{"compound": "rhombohedral NaCa₃F₆", "space_group": "R3̄m", "method": "r²SCAN, from the optical spectrum", "plasma energy of the free electrons [eV]": 2.18}
{"compound": "orthorhombic Ba₂CaF₆", "space_group": "Immm", "method": "HSE06", "calculated band gap [eV]": 8.7}